Calculated properties

| Formula | Case | Theory | Remark | Quadrupole coupling C_Q of ¹⁷O [MHz] | Field-gradient asymmetry η |
|---|---|---|---|---|---|
| low-density non-crystalline InGaZnO4 (mass density 5.24 g/cm³) | O atom (bonded to 3 Ga; 3.57 Å from the defect) at interstitial H (charge -1; as H on metal; nearest metals In at 1.9 Å, In at 2.1 Å, Ga at 3.1 Å, Ga at 3.1 Å and Zn at 3.4 Å) | r2SCAN meta-GGA | such values missed their lab check; a learned potential made the glass; usually not the lowest form at this charge | 6.22 | 0.08 |